Crystal; Space group; Case; Method; Result; measured
Sc2Zn; I4/mmm; -; vdW-DF3-opt2; volume per atom 20.3 Å³/atom; -
monoclinic NaAgPdSe2; C2/m; -; r2SCAN+rVV10; total magnetic moment per atom 0.00 μB/atom; -
PbVO3; P4mm; -; r2SCAN+U, with HSE06's ε∞; "ω_max(Γ) with LO–TO splitting 979 cm^-1; maximum principal refractive index n_max 2.29"; -
triclinic Bi6OsO12; P-1; (1-10)-oriented surface; r2SCAN; ionisation energy 3.92 eV; -
mu-phase Ta7Ni6; -; -; r2SCAN; "spread of SC gap Δ(k) over the FS, r2SCAN 60 %; ξ_clean (r²SCAN) 203 nm; London magnetic penetration depth of the defect-free crystal 94 nm; r2SCAN product λ⟨ω²⟩ of EPC constant and mean square phonon frequency 172 meV²; logarithmic average phonon frequency ω_log in r2SCAN 16.6 meV"; -
tetragonal MgCdTe2; P-4m2; -; HSE06; "computed Eg (direct) 2.36 eV; computed band gap in the presence of spin-orbit coupling 2.08 eV"; -
tetragonal KInTe2; I-42d; -; r2SCAN+rVV10; computed EP at the smallest direct gap 1.71 eV; -
rhombohedral Al6C3N2; R-3m; -; r2SCAN; E_form -0.64 eV/atom; -
orthorhombic V4SiC2; Cmcm; -; r2SCAN; "mean imaginary relative permittivity ε″ due to interband transitions in the 800–2500 nm range 45.3; average C_abs/V of a small sphere in water (λ = 700–1350 nm) 4.2 μm² per μm³; average C_abs/V of a small sphere in water (λ = 400–700 nm) 13.9 μm² per μm³"; -
orthorhombic Ba2HgS3; Pnma; -; DEVSIM, from AMSET on HSE06's bands; on-state current of the n-type transistor 559 μA/μm; -
cubic Ba3MgO; Pm-3m; -; r2SCAN; "G-modulus 14 GPa; Young modulus 35 GPa"; -
Sb2S3; Pnma; -; r2SCAN with independent particles and HSE06's gap; "polarization anisotropy of the absorption onset 0.07 eV; high-frequency dielectric constant ε∞ in the independent-particle approximation 12.74; theoretical maximum solar cell efficiency for a film 500 nm thick 22.6 %; abs. coeff. (589 nm) 7.31 per μm"; electronic permittivity = 9.5 (along c, 320 K, infrared reflectance)
monoclinic In2Te2S; Cc; -; AMSET without the carriers' screening of phonons (r2SCAN's bands fitted to HSE06's, with spin-orbit coupling); "ratio of POP to total scattering rate for holes in the pristine crystal at T = 600 K 92 %; p-type power factor anisotropy at 600 K (AMSET, best-axis peak over worst-axis value at the same doping) 1.3; AMSET best-axis power factor S²σ at optimal hole doping at 600 K 7.3 μW/(cm K²); AMSET electrical conductivity at 600 K for a hole concentration of 10¹⁹ cm⁻³ 13 S/cm; AMSET-calculated mobility at 600 K for a hole concentration of 10¹⁹ cm⁻³ 8 cm² V⁻¹ s⁻¹"; -
tetragonal Sc2PdAl; P4/mmm; -; r2SCAN; volume per atom 18.6 Å³/atom; -
trigonal SrSi4O9; P321; -; r2SCAN; "G-modulus 71 GPa; Young modulus 179 GPa"; -
hexagonal ZrMoP; P-62m; -; r2SCAN; "r2SCAN λ⟨ω²⟩ with spin-orbit correction where applied 210 meV²; ω_log (r2SCAN, with any SOC correction) 23.8 meV"; -
rhombohedral Zn4TeSe3; R3m; -; HSEsol; static εr 9.3; -
cubic YIn7; Fm-3m; -; linear response in r2SCAN; electron-phonon coupling strength from r²SCAN with any correction for spin-orbit interaction 0.86; -
monoclinic Sn2(PO4)2(SO4); Cc; -; r2SCANh; E_form -1.97 eV/atom; -
PrPtIn; P-62m; -; r2SCAN; volume per atom 23.4 Å³/atom; -
Ni4Ge3Si; P21/m; (011) surface, no spin; r2SCAN; work function 4.68 eV; -
orthorhombic CsGdCdTe3; Cmcm; -; r2SCAN+rVV10; total magnetic moment per atom 0.00 μB/atom; -
Ca2ZrTiGe2O10; P-1; -; r2SCAN; bulk elastic modulus 118 GPa; -
hexagonal K2Ca2Si2O7; P6_3/mmc; -; r2SCAN; volume per atom 15.3 Å³/atom; -